AM05 gives PbPdMgLi (F4̄3m, #216) an energy of formation of -0.43 eV/atom.